First-principles data

At the PBEsol on r²SCAN geometries level, Zn_i in amorphous Si₄O₅N₂ (energetically preferred site of each cell, arithmetic mean over cells) (remark: not checked against measurements; a learned potential made the glass; charge or spin leaves the guest in some cells) shows a trap level E_t − E_v (2+/+) of 1.22 eV and a trap level E_t − E_v (+/0) of 1.33 eV.
At the dielectric-dependent range-separated hybrid r²SCAN level, gallium ad-atom on a free-standing GaTe sheet one layer thick (remark: depends on the cell's size; such values missed their lab check) shows a trap level E_t − E_v (0/-) of 2.67 eV, a trap depth E_c − E_t (0/-) of 0.16 eV and an absolute (0/-1) transition level (vacuum level = 0) of -3.42 eV.
According to r²SCAN with HSE06 band edges + a hydrogenic model with r²SCAN's band mass, the Li interstitial in hexagonal gallium nitride (remark: a lower state may be missing; the host's gap may be too narrow) has a trap level E_t − E_v (+/0) of 3.19 eV and a trap depth E_c − E_t (+/0) of 0.03 eV.
At the rev-vdW-DF2 level, adsorbed In atom (In_ad) on free-standing monolayer 1T-HfS₂ (remark: a shallow level, mostly set by the cell's size; depends on the cell's size; such values missed their lab check) shows a trap level E_t − E_v (+/0) of 0.99 eV, a trap depth E_c − E_t (+/0) of 0.23 eV and an absolute (+1/0) transition level (vacuum level = 0) of -5.52 eV.
At the HSE06 level, Zn on Si's site in α-Si3N4 [P31c] (on the 6c site with 4 N neighbours at a mean 1.73 Å) (remark: the host's gap may be too narrow) shows a trap level E_t − E_v (0/-) of 0.81 eV, a trap depth E_c − E_t (0/-) of 5.33 eV, a trap level E_t − E_v (-/2-) of 1.55 eV and a trap depth E_c − E_t (-/2-) of 4.58 eV.
According to DD-r²SCAN, a substitutional Pd impurity at the Mg site in B1 magnesium oxide (most stable geometry for each charge state) (remark: not checked against measurements) has a trap level E_t − E_v (0/-) of 5.59 eV, a shift per unit pressure of the (0/-1) defect level measured from the valence band edge, E_T − E_V of 31 meV/GPa and a ∂(E_CBM − ε(0/-1))/∂P of 34 meV/GPa.
According to PBEsol on r²SCAN geometries, Al_i in amorphous LaAlO₃ (energetically preferred site of each cell, arithmetic mean over cells) (remark: not checked against measurements; a learned potential made the glass; a charge between them is left out, as it didn't stay on the guest) has a trap level E_t − E_v (3+/+) of 3.08 eV.
At the G₀W₀@r²SCAN + r²SCAN+rVV10 relaxation energies level, a substitutional B impurity at the Mo site in 3R-molybdenum disulfide (remark: not converged with the cell's size; not checked against measurements) shows a trap level E_t − E_v (-/2-) of 1.04 eV.
At the r²SCAN+rVV10 + spin-orbit coupling level, monolayer phosphorene (free-standing) containing F_P (remark: such values missed their lab check) shows a trap level E_t − E_v (0/-) of 1.23 eV, a trap depth E_c − E_t (0/-) of -0.20 eV and an absolute (0/-1) transition level (vacuum level = 0) of -3.97 eV.
According to HSE06, the N interstitial in zinc-blende gallium arsenide (remark: a lower state may be missing; spin-orbit coupling matters here, and is left out; a charge may not be stable; this method missed its lab check) has a trap level E_t − E_v (+/0) of 0.09 eV and a trap depth E_c − E_t (+/0) of 1.26 eV.
At the DD-RSH-CAM level, the Ar interstitial in rhombohedral barium titanate (remark: the carriers may be the host's own; a lower state may be missing; the guest may have taken a host atom's site; this method missed its lab check) shows a trap level E_t − E_v (3+/2+) of 1.50 eV, a trap depth E_c − E_t (3+/2+) of 3.81 eV, a trap level E_t − E_v (2+/0) of 3.19 eV and a trap depth E_c − E_t (2+/0) of 2.11 eV.
According to dielectric-dependent range-separated hybrid r²SCAN, Ge_Mo in free-standing monolayer 2H-MoSe₂ (remark: such values missed their lab check) has a trap level E_t − E_v (-/2-) of 2.11 eV, a trap depth E_c − E_t (-/2-) of 0.33 eV and an absolute (-1/-2) transition level (vacuum level = 0) of -3.88 eV.
According to HSE06, the F interstitial in anatase titanium dioxide [I4₁/amd] (remark: a lower state may be missing; the carriers may be the host's own; a charge may not be stable; the host's gap is unsure; the guest may have taken a host atom's site; this method missed its lab check) has a trap level E_t − E_v (3+/2+) of 0.49 eV and a trap depth E_c − E_t (3+/2+) of 3.19 eV.
At the G₀W₀@r²SCAN + r²SCAN+rVV10 relaxation energies level, the N interstitial in aluminum antimonide (AlSb) [F4̄3m] (remark: a lower state may be missing; spin-orbit coupling matters here, and is left out; not converged with the cell's size; not checked against measurements) shows a trap level E_t − E_v (+/0) of 0.20 eV and a trap level E_t − E_v (0/-) of 0.81 eV.
According to DD-r²SCAN, an oxygen divacancy in monoclinic gallium oxide (3-fold Ga-coordinated O site (mean distance 1.87 Å) and 3-fold Ga-coordinated O site (mean distance 1.87 Å), total magnetic moment 1 μB for q = +1 and 0 μB for q = 0, metastable configuration for q = +1) (remark: one charge is never the lowest (negative U)) has a trap level E_t − E_v (+/0) of 2.72 eV and a trap depth E_c − E_t (+/0) of 2.82 eV.
At the G₀W₀@r²SCAN + r²SCAN relaxation energies level, As on Si's site in Si2ON2 [Cmc21] (remark: a charge may not be stable; an unsure finite-size correction; the carriers may be the host's own; the host's gap may be too narrow; not converged with the cell's size; not checked against measurements) shows a trap level E_t − E_v (3-/4-) of 7.30 eV.
According to HSE06, a substitutional Sn impurity at the Al site in Al₇BN₈ [Cm] (ordered compound, not a random alloy, Wyckoff site 4b, 4 × N at d_avg = 1.90 Å) (remark: a charge may not be stable; the host's gap may be too narrow; this method missed its lab check) has a trap level E_t − E_v (+/0) of 3.82 eV, a trap depth E_c − E_t (+/0) of 1.24 eV, a trap level E_t − E_v (0/-) of 3.87 eV and a trap depth E_c − E_t (0/-) of 1.19 eV.
According to DD-RSH-CAM, a substitutional F atom in diamond (carbon) has a trap level E_t − E_v (+/0) of 1.33 eV, a trap depth E_c − E_t (+/0) of 4.23 eV, a trap level E_t − E_v (0/-) of 3.65 eV and a trap depth E_c − E_t (0/-) of 1.91 eV.
At the DD-RSH-CAM level, Ta on Y's site in cubic Y2O3 [Ia-3] (on the 24d site with 6 O neighbours at a mean 2.28 Å) (remark: spin-orbit coupling matters here, and is left out; less sure for a partly filled d or f shell; the carriers may be the host's own; a charge may not be stable; the host's gap may be too wide) shows a trap level E_t − E_v (0/-) of 6.26 eV and a trap depth E_c − E_t (0/-) of 0.82 eV.
At the r²SCAN with HSE06 band edges level, Li on Zr's site in ZrO2 [Pca21] (remark: a charge may not be stable; the host's gap may be too narrow; the carriers probably lie mostly on the host's atoms) shows a trap level E_t − E_v (+/0) of 0.95 eV, a trap depth E_c − E_t (+/0) of 4.54 eV, a trap level E_t − E_v (0/-) of 1.12 eV and a trap depth E_c − E_t (0/-) of 4.38 eV.
According to HSE06, O_i in a-In-Zn-O (In:Zn = 1:1) (at a site where it rests at charge 0 as a peroxide ion, with O bonded to Zn at 2.08 Å, In at 2.18 Å, and O bonded to Zn at 1.96 Å, In at 2.19 Å, Zn at 2.36 Å) (remark: a learned potential made the glass; not checked against measurements, and a related check on crystals missed; one site in one model) has a trap level E_t − E_v (0/2-) of 1.43 eV.
According to G₀W₀@r²SCAN + r²SCAN relaxation energies, the Au interstitial in rutile tin dioxide (remark: a lower state may be missing; spin-orbit coupling matters here, and is left out; less sure for a partly filled d or f shell; an unsure finite-size correction; the host's gap may be too narrow; not converged with the cell's size; not checked against measurements) has a trap level E_t − E_v (3+/2+) of 1.28 eV.
At the HSE06 level, a pair made of the H interstitial and a substitutional F impurity at the O site in θ-alumina (most stable geometry for each charge state) (remark: not checked against measurements) shows a trap level E_t − E_v (0/2-) of 6.55 eV, a shift per unit pressure of the (0/-2) defect level measured from the valence band edge, E_T − E_V of 15 meV/GPa and a ∂(E_CBM − ε(0/-2))/∂P of 30 meV/GPa.
According to DD-RSH-CAM, Sc on La's site in hexagonal La2O3 [P-3m1] (remark: less sure for a partly filled d or f shell; r2SCAN misplaces the host's 4f levels; the carriers may be the host's own; a charge may not be stable; the host's gap may be too wide) has a trap level E_t − E_v (2+/0) of 1.78 eV and a trap depth E_c − E_t (2+/0) of 4.50 eV.
At the dielectric-dependent range-separated hybrid r²SCAN level, O_ads on free-standing monolayer puckered SnS (remark: one charge is never the lowest in HSE06 (negative U); an unsure charge correction; such values missed their lab check) shows a trap level E_t − E_v (-/2-) of 1.67 eV, a trap depth E_c − E_t (-/2-) of 1.42 eV and an absolute (-1/-2) transition level (vacuum level = 0) of -4.01 eV.
At the DD-r²SCAN level, F on O's site next to a vacancy of O in cubic Sc2O3 [Ia-3] (in its lowest form at each charge) (remark: its two charges lie on unlike sites or axes; not checked against measurements) shows a trap level E_t − E_v (+/0) of 5.63 eV, a shift per unit pressure of the (+1/0) defect level measured from the valence band edge, E_T − E_V of 9 meV/GPa and a ∂(E_CBM − ε(+1/0))/∂P of -1 meV/GPa.
According to r²SCAN+rVV10 + spin-orbit coupling, Mo on an inner site of N in free-standing monolayer MoSi2N4 (remark: such values missed their lab check) has a trap level E_t − E_v (+/0) of 0.03 eV, a trap depth E_c − E_t (+/0) of 1.87 eV, an absolute (+1/0) transition level (vacuum level = 0) of -5.44 eV, a trap level E_t − E_v (0/-) of 1.66 eV, a trap depth E_c − E_t (0/-) of 0.24 eV and an absolute (0/-1) transition level (vacuum level = 0) of -3.82 eV.
According to r²SCAN+rVV10, an adatom of H on free-standing monolayer GaSe (remark: the same atoms are lower as another defect; such values missed their lab check) has a trap level E_t − E_v (+/-) of 1.57 eV, a trap depth E_c − E_t (+/-) of 1.02 eV and an absolute (+1/-1) transition level (vacuum level = 0) of -4.52 eV.
According to r²SCAN, interstitial oxygen in amorphous indium gallium zinc oxide (In:Ga:Zn = 1:3:2) (site forming a peroxide in charge state 0, one O bonded to Ga (1.89 Å) and In (2.13 Å), the other to Ga (1.93 Å) and In (2.55 Å)) (remark: a learned potential made the glass; not checked against measurements, and a related check on crystals missed; one site in one model) has a trap level E_t − E_v (0/2-) of 0.52 eV.
At the DD-r²SCAN level, the Mo interstitial in monoclinic hafnium oxide (total magnetic moment 1 μB for q = +1 and 0 μB for q = 0) (remark: the spin is unsure) shows a trap level E_t − E_v (+/0) of 5.00 eV and a trap depth E_c − E_t (+/0) of 1.58 eV.
According to r²SCAN with HSE06 band edges, a substitutional Rh impurity at the In site in indium gallium zinc oxide (ZnInGaO₄) [R3m] (remark: less sure for a partly filled d or f shell; the host's gap may be too narrow) has a trap level E_t − E_v (2+/+) of 0.55 eV, a trap depth E_c − E_t (2+/+) of 2.48 eV, a trap level E_t − E_v (+/0) of 1.37 eV and a trap depth E_c − E_t (+/0) of 1.66 eV.
According to HSE06, a substitutional Mn impurity at the Ge site in zinc-blende Ge₀.₅Si₀.₅ [F4̄3m] (remark: less sure for a partly filled d or f shell; a charge may not be stable; this method missed its lab check) has a trap level E_t − E_v (-/2-) of 0.86 eV and a trap depth E_c − E_t (-/2-) of 0.23 eV.